DFT results

formula & symmetry & system & theory & DOS near E$_{F}$ (about ±0.4 eV) [states/eV per atom] \\
\hline
NbMo$_{3}$S$_{4}$Se$_{4}$ & P$\bar{6}$m2 & neutral selenium monovacancy ($\mathrm{V_{Se}}$) (next to 3 Mo), 36-atom cell & r2SCAN+D3(BJ) & 0.266 \\